Relaxed structures from a DFT study of Fe on Al's site at the As core of the 90° Shockley partial in AlAs (F-43m)

They can include metastable forms and reference structures, such as a clean host or a free molecule. Learned potentials proposed many of the starting structures, and made any amorphous part.

The defect in the dipole's cell (Al287As288Fe, charge -1, net moment 4 μB), relaxed in r2SCAN:
576
Lattice="19.6482 -19.728 0.0167 22.0094 19.728 -0.0284 0 0 16.0645" pbc="T T T"
Al 22.732 -16.025 0.011
Al 18.009 -12.731 0.008
As 10.992 -10.256 0.019
As 17.98 -10.267 0.006
Al 20.303 -9.449 0.005
As 20.341 -6.986 0.006
As 27.23 -7.006 0.004
Al 22.661 -6.161 0.004
Al 29.54 -6.214 0.025
Al 8.61 -6.122 0.016
As 29.605 -3.755 0.026
As 36.267 -3.793 -0.004
As 8.516 -3.666 0.017
As 22.791 -3.698 0.001
Al 3.811 -2.863 0.009
Al 18.214 -2.867 0.002
Al 25.116 -2.865 -0.003
As 18.586 -0.425 -0.005
Al 1.096 0.416 0.013
Al 7.929 0.402 0.038
As 35.477 2.843 0.009
As 21.204 2.875 -0.003
Al 23.537 3.709 -0.002
Al 16.692 3.757 0
As 30.658 6.125 0.03
As 16.757 6.199 0.008
As 23.643 6.17 0.001
Al 19.054 7.002 0.002
Al 25.976 6.983 0.008
Al 32.993 6.982 0.003
As 12.155 9.421 -0.008
As 26.004 9.45 0.001
As 19.068 9.454 0.008
Al 14.455 10.222 0.031
Al 21.368 10.283 -0.002
Al 28.33 10.28 0.011
As 21.322 12.743 -0.007
As 28.299 12.746 -0.007
Al 16.713 13.488 -0.001
Al 23.629 13.567 -0.012
As 23.509 16.027 -0.024
Al 18.872 16.833 -0.022
As 3.434 -0.416 0.07
Al 30.668 3.637 0.116
As 14.423 12.668 0.079
Al 31.912 -2.967 0.236
Al 13.979 0.615 0.251
As 32.412 -0.559 0.778
Al 11.653 0.605 1.36
As 34.749 -0.608 1.736
As 12.259 -3.573 1.858
As 28.912 -0.526 1.947
Al 24.387 0.42 1.94
As 10.971 2.931 1.921
As 16.975 -16.842 2.01
Al 19.287 -16.016 2.016
As 19.174 -13.558 2.014
As 26.066 -13.527 1.99
Al 14.488 -12.743 2.017
Al 21.485 -12.738 2.013
As 14.483 -10.263 2.013
As 21.45 -10.28 2.011
As 28.338 -10.279 1.998
Al 23.757 -9.453 2.012
Al 30.652 -9.521 2.012
Al 9.83 -9.395 2.033
Al 16.818 -9.44 2.016
As 30.64 -7.089 2.021
As 16.859 -6.971 2.021
As 23.784 -6.999 2.01
As 9.842 -6.902 2.022
Al 19.197 -6.156 2.015
Al 26.094 -6.194 2.008
Al 12.193 -6.057 1.952
As 5.029 -3.669 2.025
As 19.333 -3.694 2.02
As 26.183 -3.741 2.003
Al 35.126 -3.032 2.016
Al 21.674 -2.859 2.006
Al 28.482 -2.933 2.019
Al 14.704 -2.814 1.986
As 22.03 -0.41 1.989
Al 17.55 0.409 2.034
Al 39.31 0.432 1.969
As 4.227 2.869 1.998
As 17.774 2.87 2.008
As 24.709 2.873 1.993
Al 34.19 3.621 2.017
Al 20.077 3.704 2.01
Al 27.085 3.666 2.005
Al 6.49 3.754 1.962
Al 13.238 3.794 1.971
As 27.153 6.142 2.009
As 34.17 6.115 1.999
As 13.298 6.229 2.006
As 20.183 6.164 2.01
Al 8.716 7.009 1.958
Al 15.606 6.988 2.016
Al 22.494 6.997 2.009
Al 29.499 6.959 2.048
As 15.612 9.432 2.033
As 29.518 9.449 2.02
As 22.524 9.461 2.008
Al 17.907 10.255 2.016
Al 24.842 10.288 2.008
As 17.863 12.708 2.016
As 24.81 12.753 2
Al 20.152 13.549 2.002
Al 27.131 13.594 2.004
As 20.031 16.008 1.986
Al 22.318 16.85 1.982
As 21.982 19.304 1.983
Al 32.924 -6.285 2.125
Al 7.355 -2.79 2.059
As 15.275 -0.42 2.064
Al 4.641 0.423 2.054
As 31.83 2.793 2.121
As 7.022 -0.342 2.178
As 32.868 -3.851 2.272
Fe 31.082 0.47 2.573
As 11.797 -0.387 3.676
Al 11.202 -2.758 3.928
As 38.101 -0.419 3.918
Al 27.755 0.377 3.887
Al 35.71 0.415 3.864
Al 9.867 3.782 3.95
As 20.442 -16.852 4.022
Al 22.743 -16.025 4.026
As 15.68 -13.563 4.02
As 22.63 -13.569 4.021
Al 18.005 -12.739 4.021
Al 24.929 -12.745 4.015
As 10.994 -10.269 4.034
As 17.981 -10.276 4.02
As 24.885 -10.293 4.017
Al 20.303 -9.455 4.019
Al 27.189 -9.496 4.01
Al 13.318 -9.396 4.013
As 27.184 -7.059 4.018
As 20.344 -6.994 4.018
As 13.338 -6.906 3.993
Al 29.499 -6.331 4.029
Al 22.66 -6.163 4.016
Al 15.699 -6.119 4.027
Al 8.684 -6.005 4.033
As 29.478 -3.918 4.016
As 36.272 -3.768 4.042
As 15.804 -3.653 4.036
As 22.787 -3.704 4.013
As 8.713 -3.488 4.038
Al 3.789 -2.873 4.023
Al 18.188 -2.851 4.024
Al 25.107 -2.877 4.007
As 3.44 -0.421 4.015
As 25.424 -0.426 3.976
Al 1.118 0.421 3.996
Al 14.094 0.392 4.038
Al 20.926 0.42 4.028
As 28.243 2.818 4.025
As 14.328 2.864 3.965
As 21.219 2.875 4.013
As 35.452 2.865 3.999
As 7.565 3.012 3.997
Al 16.627 3.687 4.007
Al 23.552 3.705 4.003
Al 37.788 3.7 3.985
As 16.725 6.147 4.021
As 9.859 6.228 3.96
As 23.657 6.172 4.011
Al 12.157 7.014 4.009
Al 19.028 6.972 4.016
Al 25.989 6.995 4.012
Al 32.994 6.965 4.012
As 19.054 9.429 4.019
As 12.149 9.45 4.019
As 26.027 9.471 4.011
Al 14.462 10.212 4.047
Al 21.356 10.268 4.015
Al 28.357 10.32 4.019
As 21.313 12.729 4.009
As 28.361 12.809 4.006
Al 16.714 13.505 4.031
Al 23.619 13.558 4.005
As 23.494 16.016 3.992
Al 18.868 16.856 3.983
As 18.583 -0.409 4.081
Al 30.662 3.601 4.109
As 30.658 6.101 4.076
As 14.441 12.647 4.087
Al 31.676 -3 4.278
Al 8.046 0.613 4.271
As 31.154 -0.601 4.802
Al 10.367 0.602 5.382
As 28.863 -0.623 5.825
As 34.795 -0.478 5.92
Al 39.292 0.42 5.931
As 10.982 2.935 5.936
As 16.957 -16.851 6.022
Al 19.277 -16.026 6.029
As 19.166 -13.565 6.032
As 26.064 -13.527 6.038
Al 14.511 -12.722 6.028
Al 21.48 -12.746 6.03
As 14.492 -10.25 6.018
As 21.443 -10.286 6.03
As 28.339 -10.28 6.019
Al 23.75 -9.461 6.023
Al 30.648 -9.505 6.046
Al 9.83 -9.4 6.04
Al 16.826 -9.439 6.026
As 16.869 -6.976 6.021
As 23.772 -7.008 6.027
As 9.841 -6.907 6.038
Al 19.204 -6.16 6.025
Al 26.082 -6.216 6.027
Al 12.189 -6.058 6.022
As 26.15 -3.768 6.028
As 5.005 -3.701 6.023
As 19.34 -3.702 6.021
As 12.249 -3.57 6.023
Al 28.457 -3.033 6.016
Al 21.679 -2.865 6.022
Al 35.113 -2.941 6.033
Al 7.319 -2.808 6.029
As 22.045 -0.419 6.027
Al 24.369 0.432 5.999
As 4.217 2.874 6.024
As 17.75 2.866 6.02
As 24.695 2.883 6.017
Al 13.27 3.725 5.981
Al 20.068 3.692 6.016
Al 27.057 3.689 6.005
Al 34.272 3.69 6.044
Al 6.49 3.753 6.03
As 13.293 6.177 6.002
As 20.177 6.156 6.023
As 27.142 6.159 6.025
As 34.197 6.16 6.021
Al 8.718 7.003 5.981
Al 15.595 6.972 6.03
Al 22.491 6.986 6.017
As 22.52 9.45 6.02
As 29.513 9.462 6.033
Al 17.907 10.239 6.027
Al 24.839 10.274 6.018
As 17.872 12.69 6.026
As 24.8 12.737 6.011
Al 20.154 13.554 6.014
Al 27.119 13.571 6.008
As 20.031 16.017 5.994
Al 22.32 16.857 5.997
As 21.998 19.316 5.972
As 30.64 -7.069 6.056
Al 32.939 -6.294 6.11
Al 14.664 -2.792 6.063
As 6.747 -0.409 6.102
Al 4.473 0.413 6.061
Al 17.382 0.418 6.073
Al 29.484 6.979 6.056
As 15.608 9.419 6.051
As 32.898 -3.859 6.189
As 14.995 -0.347 6.186
As 31.948 2.825 6.168
Al 32.564 0.427 6.483
As 10.221 -0.404 7.681
Al 10.836 -2.784 7.936
Al 27.929 0.407 7.92
Al 35.951 0.395 7.88
As 20.433 -16.854 8.039
Al 22.732 -16.025 8.043
As 15.68 -13.556 8.04
As 22.633 -13.562 8.039
Al 18.006 -12.734 8.041
Al 24.923 -12.702 8.032
As 17.978 -10.269 8.039
As 24.898 -10.253 8.033
Al 20.301 -9.45 8.038
Al 27.21 -9.458 8.027
Al 13.324 -9.426 8.03
As 13.367 -6.952 8.008
As 20.34 -6.988 8.039
As 27.229 -7.005 8.036
Al 22.66 -6.161 8.037
Al 8.61 -6.123 8.048
Al 15.717 -6.146 8.032
As 36.27 -3.796 8.022
As 8.516 -3.667 8.049
As 15.852 -3.69 8.028
As 22.789 -3.698 8.036
Al 3.81 -2.863 8.04
Al 18.213 -2.868 8.034
Al 25.113 -2.865 8.028
As 18.587 -0.426 8.027
As 25.546 -0.419 7.967
As 38.258 -0.434 7.973
Al 1.096 0.416 8.043
Al 20.907 0.422 8.014
As 35.475 2.832 8.038
As 7.63 2.877 8.01
As 21.205 2.875 8.028
As 28.246 2.852 8.008
As 14.408 3.014 8.016
Al 23.538 3.709 8.023
Al 37.796 3.707 8.016
Al 9.886 3.764 7.951
Al 16.692 3.757 8.032
As 9.856 6.208 7.983
As 16.757 6.2 8.04
As 23.642 6.17 8.031
Al 12.162 6.98 8.012
Al 19.054 7.002 8.033
Al 25.974 6.982 8.034
Al 32.99 6.97 8.031
As 12.155 9.419 8.023
As 26.003 9.449 8.031
As 19.067 9.454 8.038
Al 21.368 10.282 8.028
Al 28.33 10.278 8.041
As 21.321 12.742 8.023
As 28.299 12.745 8.025
Al 16.715 13.484 8.029
Al 23.629 13.567 8.02
As 23.508 16.026 8.007
Al 18.876 16.83 8.007
As 10.99 -10.265 8.053
Al 29.539 -6.218 8.058
As 29.603 -3.754 8.056
As 3.434 -0.417 8.102
Al 7.929 0.402 8.069
Al 30.641 3.627 8.12
As 30.654 6.114 8.067
Al 14.456 10.217 8.061
As 14.426 12.662 8.106
Al 31.92 -3.018 8.258
Al 13.979 0.615 8.283
As 32.477 -0.613 8.783
Al 11.653 0.605 9.391
As 34.779 -0.617 9.785
As 12.259 -3.574 9.89
As 16.977 -16.843 10.043
Al 19.29 -16.015 10.048
As 19.174 -13.557 10.047
As 26.067 -13.527 10.023
Al 14.477 -12.761 10.05
Al 21.486 -12.737 10.045
As 14.476 -10.277 10.045
As 21.452 -10.277 10.043
As 28.338 -10.28 10.03
Al 30.653 -9.527 10.044
Al 16.813 -9.447 10.049
Al 23.76 -9.449 10.044
As 23.79 -6.992 10.043
Al 19.194 -6.16 10.048
Al 26.1 -6.185 10.041
Al 12.192 -6.058 9.984
As 26.197 -3.724 10.036
Al 21.67 -2.86 10.04
Al 14.703 -2.815 10.018
As 28.846 -0.476 9.983
As 22.019 -0.41 10.025
Al 24.37 0.427 9.974
Al 39.315 0.431 9.998
As 4.227 2.869 10.03
As 10.972 2.931 9.953
As 17.774 2.87 10.04
As 24.701 2.877 10.027
Al 34.195 3.583 10.049
Al 20.078 3.704 10.041
Al 27.071 3.677 10.036
Al 6.491 3.753 9.995
Al 13.238 3.793 10.003
As 27.146 6.148 10.042
As 34.149 6.083 10.033
As 13.299 6.229 10.038
As 20.183 6.164 10.042
Al 8.716 7.008 9.99
Al 15.606 6.987 10.048
Al 22.493 6.997 10.04
As 22.524 9.46 10.039
Al 17.908 10.253 10.048
Al 24.842 10.286 10.039
As 17.864 12.707 10.048
As 24.809 12.753 10.032
Al 20.154 13.547 10.034
Al 27.13 13.594 10.035
As 20.033 16.006 10.018
Al 22.32 16.849 10.014
As 21.985 19.304 10.015
Al 9.829 -9.398 10.065
As 30.643 -7.094 10.051
As 16.856 -6.977 10.053
As 9.841 -6.904 10.054
As 5.028 -3.669 10.057
As 19.33 -3.697 10.053
Al 35.145 -3.049 10.051
Al 28.506 -2.935 10.054
Al 7.355 -2.791 10.091
As 15.274 -0.421 10.096
Al 4.642 0.423 10.085
Al 17.55 0.409 10.065
Al 29.492 6.96 10.079
As 15.612 9.431 10.066
As 29.516 9.449 10.051
Al 32.932 -6.308 10.158
As 7.022 -0.342 10.21
As 31.765 2.781 10.183
As 32.886 -3.873 10.298
Al 31.078 0.407 10.515
As 11.797 -0.387 11.708
Al 27.71 0.41 11.945
Al 35.735 0.416 11.919
Al 24.93 -12.744 12.047
As 24.886 -10.292 12.049
Al 27.19 -9.496 12.042
Al 13.316 -9.399 12.045
As 27.186 -7.057 12.05
As 13.337 -6.908 12.025
Al 22.661 -6.162 12.049
As 29.49 -3.922 12.046
As 22.788 -3.703 12.045
Al 25.108 -2.879 12.042
Al 11.202 -2.758 11.96
As 3.441 -0.421 12.048
As 25.403 -0.423 12.014
As 38.115 -0.423 11.95
Al 1.12 0.422 12.029
As 14.328 2.864 11.997
As 21.217 2.876 12.047
As 35.453 2.86 12.037
As 7.566 3.012 12.029
Al 16.627 3.687 12.04
Al 23.548 3.709 12.041
Al 37.793 3.7 12.016
Al 9.868 3.782 11.982
As 9.86 6.227 11.992
As 23.654 6.174 12.045
Al 12.158 7.012 12.041
Al 19.028 6.971 12.049
Al 25.986 6.996 12.049
Al 32.992 6.961 12.05
As 26.026 9.472 12.045
Al 21.356 10.268 12.048
As 21.313 12.728 12.042
As 28.36 12.81 12.038
Al 23.619 13.557 12.037
As 23.494 16.015 12.024
Al 18.874 16.851 12.018
As 20.443 -16.852 12.054
Al 22.745 -16.025 12.058
As 15.678 -13.564 12.053
As 22.631 -13.568 12.053
Al 18.005 -12.739 12.053
As 10.992 -10.273 12.065
As 17.981 -10.277 12.052
Al 20.303 -9.455 12.051
As 20.344 -6.994 12.05
Al 29.502 -6.341 12.059
Al 15.697 -6.121 12.059
Al 8.684 -6.004 12.065
As 36.278 -3.773 12.083
As 15.802 -3.654 12.069
As 8.713 -3.488 12.07
Al 3.789 -2.873 12.056
Al 18.185 -2.851 12.057
As 18.579 -0.409 12.114
Al 14.094 0.392 12.07
Al 20.921 0.422 12.064
As 28.22 2.837 12.069
As 16.725 6.147 12.054
As 30.65 6.11 12.111
As 12.151 9.448 12.051
As 19.054 9.429 12.052
Al 14.464 10.208 12.082
Al 28.355 10.323 12.051
As 14.445 12.643 12.127
Al 16.718 13.499 12.066
Al 30.631 3.624 12.187
Al 31.701 -3.043 12.305
Al 8.046 0.612 12.303
As 31.189 -0.625 12.838
Al 10.367 0.602 13.414
As 28.881 -0.621 13.827
As 14.493 -10.249 14.05
Al 28.471 -3.042 14.049
As 34.803 -0.478 13.955
Al 24.362 0.436 14.045
Al 39.297 0.421 13.969
As 10.982 2.935 13.969
Al 13.27 3.725 14.014
As 13.293 6.177 14.036
Al 8.718 7.003 14.012
As 24.8 12.738 14.044
Al 20.155 13.553 14.048
Al 27.119 13.572 14.041
As 20.032 16.016 14.03
Al 22.322 16.856 14.031
As 22.002 19.316 14.005
As 16.959 -16.85 14.054
Al 19.279 -16.025 14.06
As 19.167 -13.564 14.063
As 26.064 -13.527 14.07
Al 14.513 -12.721 14.062
Al 21.481 -12.745 14.062
As 21.445 -10.285 14.061
As 28.339 -10.28 14.051
Al 23.752 -9.459 14.055
Al 30.649 -9.506 14.077
Al 9.83 -9.398 14.072
Al 16.827 -9.438 14.058
As 30.641 -7.069 14.088
As 16.869 -6.976 14.053
As 23.775 -7.005 14.059
As 9.841 -6.905 14.069
Al 32.939 -6.291 14.146
Al 19.204 -6.159 14.057
Al 26.086 -6.215 14.06
Al 12.189 -6.057 14.053
As 26.158 -3.764 14.058
As 5.005 -3.7 14.055
As 19.34 -3.701 14.053
As 12.249 -3.57 14.054
Al 21.679 -2.865 14.055
Al 35.114 -2.94 14.071
Al 7.319 -2.807 14.061
Al 14.664 -2.792 14.095
As 6.747 -0.409 14.135
As 22.041 -0.418 14.061
Al 4.473 0.413 14.094
Al 17.38 0.419 14.107
As 4.217 2.874 14.056
As 17.75 2.866 14.053
As 24.691 2.886 14.055
Al 20.067 3.693 14.051
Al 27.052 3.692 14.067
Al 34.272 3.693 14.083
Al 6.49 3.753 14.062
As 20.176 6.157 14.056
As 27.141 6.161 14.063
As 34.198 6.163 14.056
Al 15.595 6.971 14.064
Al 22.49 6.987 14.053
Al 29.481 6.988 14.096
As 15.608 9.419 14.088
As 22.52 9.451 14.054
As 29.512 9.469 14.064
Al 17.907 10.238 14.061
Al 24.839 10.275 14.052
As 17.873 12.689 14.063
As 32.898 -3.854 14.24
As 14.994 -0.346 14.219
As 31.947 2.827 14.202
Al 32.585 0.436 14.55
As 10.221 -0.404 15.714
Al 35.948 0.402 15.923
As 13.368 -6.948 16.04
Al 10.836 -2.783 15.968
As 25.566 -0.422 15.989
As 38.256 -0.431 16.005
Al 27.967 0.393 15.997
As 28.27 2.844 16.047
As 7.63 2.878 16.043
As 14.408 3.014 16.049
Al 37.796 3.711 16.046
Al 9.885 3.765 15.984
As 9.856 6.208 16.016
Al 12.162 6.981 16.045
As 20.432 -16.854 16.072
As 15.684 -13.552 16.072
As 22.633 -13.563 16.071
Al 24.923 -12.702 16.064
As 24.898 -10.253 16.065
Al 27.21 -9.458 16.059
Al 13.327 -9.421 16.063
Al 15.719 -6.144 16.064
As 15.853 -3.688 16.06
Al 20.907 0.423 16.05
